First-principles data

initially clean NiAl(110) after adsorption of 4.3 O atoms per nm², removal of one surface atom as Ni(g), 0.92 nm² cell by rev-vdW-DF2//r²SCAN+rVV10 (remark: not checked against measurements; an upper bound) -> lowest-energy removal cost among the sites examined, any ligands taken off the surface 5.60 eV
SiH4 adsorbed on bare diamond(100), with symmetric dimers (2×1), coverage 0.99 per nm², intact by r²SCAN+rVV10 (remark: a lower magnetic state wasn't used; at best metastable, as a reacted form is lower in r2SCAN+rVV10) -> E$_{def}$(surface) 0.00 eV, adsorbate contribution to the deformation energy 0.00 eV, interaction energy of the deformed adsorbate and surface -0.26 eV, non-local dispersion part of the adsorption energy -0.18 eV, ΔE$_{ZPE}$ on adsorption 0.03 eV, top harmonic vibrational wavenumber of the adsorbate 2238 1/cm
substrate-free film with 4 layers of cations cut parallel to (100) from a theta-phase Al$_{2}$O$_{3}$ crystal (C2/m), indexed on a 11.8 × 2.9 × 5.6 Å cell, bare by one-shot HSE06 on r²SCAN+rVV10 orbitals and geometries (remark: not checked against measurements) -> surface energy γ (mean of both faces) 0.7 J/m^2, energy relative to the bulk α (corundum, R-3c) phase 216.1 meV per cation, energy of the crystal that it was cut from relative to the bulk α (corundum, R-3c) phase 45.1 meV per cation
Si–N bond scission by H$_{3}$PO$_{4}$ in water for the SiH$_{3}$–NHSiH$_{3}$ cluster model of H-rich SiN_x or polysilazane, 3 further explicit waters, etchant at 1 mol/L, direct path with no adduct by B3LYP-D4/C-PCM (remark: this method missed its lab check; ωB97M-V's Si-N barriers are far below those from measured etch rates) -> increase in Gibbs energy at 25 °C across the pair of points setting the barrier in ωB97M-V 61.5 kJ/mol
amorphous Si3N4 with 4.3 NH2 and 4.3 NH per nm², MoCl5 adsorbed on a full inhibitor layer of acetylacetone (enol) (bound by Hacac + NH2* → C5H7O2* + NH3; 3.4 per nm²), 1.16 nm² cell by transition-state theory on rev-vdW-DF2//r²SCAN+rVV10 (remark: not checked against measurements; one patch of a glass that a learned potential made; the slab has a lower form; with estimated vibrations) -> activation energy of non-dissociative desorption at 400 °C (Arrhenius) 1.30 eV, log10 of the rate coefficient for molecular desorption in s⁻¹ at 250 °C 6.6, log10 of the rate coefficient for molecular desorption in s⁻¹ at 400 °C 9.4, log10 of the rate coefficient for molecular desorption in s⁻¹ at 550 °C 11.1
splitting of adsorbed SiClI$_{3}$ into adsorbed SiI$_{3}$ and one chlorine adatom on the silicon-terminated (210) face of TiSi (axis lengths b < c < a) by r²SCAN+rVV10//rev-vdW-DF2 (remark: not checked against measurements; an adsorbate has partly split) -> ΔE$_{r}$ (each adsorbed species calculated separately) -0.57 eV
scission of surface-bound COH into surface-bound OH and a carbon adatom on Ru(10$\bar{1}$1) by harmonic transition-state theory on RPBE//rev-vdW-DF2 -> log10(k$_{f}$/s⁻¹) at 200 °C 1.8, log10(k$_{f}$/s⁻¹) at 300 °C 3.7, log10(k$_{f}$/s⁻¹) at 400 °C 5.0, base-10 logarithm of the per-site reverse rate constant in s⁻¹ at 300 °C and unit coverages -0.6
H–Si(110) (one Si–H bond per top-layer atom), Cl atom (in ClMoO2; bonded to Mo) of the adsorbed product of the step Si-H* + MoO2Cl2 → Si-MoO2Cl* + HCl, coverage 0.80 per nm² by r²SCAN ΔSCF on r²SCAN+rVV10 geometries (remark: not checked against measurements; the product may have lower forms) -> Cl 2p3/2 initial-state shift vs. Mo-bound Cl in MoO$_{2}$Cl$_{2}$(g) -0.70 eV
hydroxylated m-ZrO$_{2}$($\bar{1}$11), bridging OH coverage 4.5 nm⁻², reaction O-H* + HfCp(NMe2)3 → O-Hf(NMe2)3* + CpH (HfCp(NMe2)3 = (cyclopentadienyl)tris(dimethylamido)hafnium), 1.33 nm² cell, gas at 10 Pa by transition-state theory on ωB97M-V//r²SCAN+rVV10 (remark: r2SCAN+rVV10 missed its lab check on sticking probabilities; a lower, reacted state exists; includes a rearrangement of the surface; other bonds change too; with estimated vibrations) -> log10 of the net rate per site in s⁻¹ at 150 °C, ignoring competing reactions 3.5, log10 of the net rate per site in s⁻¹ at 250 °C, ignoring competing reactions 1.8, log10 of the net rate per site in s⁻¹ at 350 °C, ignoring competing reactions 0.6, log10 of the net rate per site in s⁻¹ at 450 °C, ignoring competing reactions -0.3
wurtzite AlN:Be (6.25% of cation sites) with compensating N vacancies (2.08% of N sites), stress-free, one quasi-random Al45Be3N47 cell by HSE06 on r²SCAN+rVV10 geometries (remark: this method missed its lab check) -> calculated energy band gap (counting any defect levels) 3.0 eV
(Zn, Hf) co-doped layered hexagonal GaN with 8.33% Zn and 8.33% Hf on the cation sites, layers held flat, stress-free, one quasi-random Ga40Zn4Hf4N48 cell by DFT (r2SCAN) (remark: not checked against measurements) -> lattice parameter a 3.344 Å, cell length c 4.750 Å
low-density amorphous InGaZnO$_{4}$ (5.53 g/cm³), Ga atom (bonded to 4 O at 1.81 to 1.91 Å), defect-free, quenched sample 6 by r²SCAN with semicore states (remark: such values missed their lab check; a learned potential made the glass) -> C_Q(⁷¹Ga) 15.4 MHz
rutile TiO2 with 1 Mg for Ti and 1 O vacancy in 8 formula units, lowest arrangement found, (001) film at +2% biaxial strain, space group Cm by DD-PBE0 on r²SCAN+rVV10 geometries (remark: not checked against measurements) -> calculated energy band gap 3.8 eV
amorphous 2:1:1 indium-gallium-zinc oxide, O atom (bonded to 4 In; 2.73 Å from the defect) at an O vacancy (charge 0; the missing O was bonded to 3 In and 1 Zn; nearest metals Zn at 1.8 Å, In at 1.9 Å, In at 2.1 Å, In at 2.2 Å and In at 3.6 Å) by HSE06 on r²SCAN geometries (remark: such values missed their lab check; a learned potential made the glass; includes a lasting rearrangement of the glass) -> ¹⁷O quadrupolar coupling constant C_Q 4.25 MHz
Pbcn HfO$_{2}$ (100) slab in vacuum (6 cation layers), indexed on a 4.9 × 5.7 × 5.2 Å cell, at +1.5% biaxial strain, bare by HSE06 on r²SCAN+rVV10 geometries (remark: not checked against measurements; the k-mesh can miss a band edge) -> ionisation energy (mean of both faces) 8.54 eV, electron affinity referenced to the mean vacuum level of the two surfaces 2.83 eV, calculated energy band gap (counting any surface states) 5.7 eV
monoclinic (P21/c) ZrO2 with Gd on 18.8% of the cation sites and compensating vacancies on 4.69% of the O sites, stress-free, one quasi-random Zr26Gd6O61 cell by DFT-PBEsol (remark: not checked against measurements; 4f levels left out) -> calculated energy band gap (counting any defect levels) 3.6 eV
gas-phase dissociation TiMeF⁻ → TiF⁻ + CH3 by ωB97M-V//ωB97X-D3(BJ) (remark: not checked against measurements) -> ΔE$_{diss}$(0 K) 2.52 eV
pristine anatase TiO$_{2}$(101), etch step Br2(g) → Br (on 1 O) + Br (on 1 Ti) (Br2 breaking its Br-Br bond), 1.16 nm² cell by r²SCAN+rVV10 -> scissile Br–Br bond length in the transition-state geometry 3.06 Å
GaN (wurtzite), Zn content 12.5% and Hf content 12.5% of cation sites, stress-free, one quasi-random Ga36Zn6Hf6N48 cell by DFT-PBEsol (remark: not checked against measurements) -> ε$_{11}$^S (static, ⊥ c) 11.11, clamped static relative permittivity along the c axis 13.99
zinc-blende SiGe, Y incorporated on the Si sublattice (Y$_\text{Si}$), an ordered alloy, net spin 0 μB at charge +1 and 1 μB at charge 0 by hybrid DFT (HSE06) -> ΔQ (+1/0) 10.17 amu^½ Å, maximum ionic displacement between the +1 and 0 charge states 0.73 Å
Si(001) surface covered with Si$_{4}$O$_{5}$N$_{2}$, Si dangling bond (backed by three Si, a model of the Pb1 centre) with P in place of the Si near the interface, 1.1 Å into the Si from interface 2 by TASK (remark: one site in one model; shallow levels aren't counted) -> stable charge state throughout the Si band gap 0.00 e
4H-SiC (space group P6$_{3}$mc), As-H pair (As$_\text{Si}$–H$_\text{i}$), 4H polytype, charge 0, on the Si site with 4 C at 1.88 to 1.89 Å, atom: C with 3 Si at 1.88 to 1.91 Å and 1 As at 1.93 Å, 1.9 Å from the defect by HSE06 ΔSCF on r²SCAN geometries (remark: such values missed their lab check) -> C 1s core-level shift relative to the same site in the perfect crystal 0.53 eV, C 1s BE shift referenced to the mean over C sites in the pristine host 0.51 eV
Ir(111), with a quarter layer of O in fcc hollows (2×2), O atom (in OH; bonded to H, and to 2 Ir of the surface; donating an H bond to O) of reacted H2O2 (split into 2 × OH (on Ir)), coverage 0.98 per nm² by r²SCAN+rVV10 (remark: other products may be lower) -> O-H bond distance 1.02 Å, O(adsorbate)-Ir(surface) bond distance 2.08 Å, hydrogen-bond distance from the donated H to the O acceptor 1.53 Å, height above the topmost non-hydrogen atom of the adsorbate-free surface 0.5 Å
scission of surface-bound CH$_{3}$NH into surface-bound CH$_{3}$ and NH on Mo(110) by rev-vdW-DF2 (remark: not checked against measurements) -> ΔE$_{r}$ (each adsorbed species calculated separately) -1.33 eV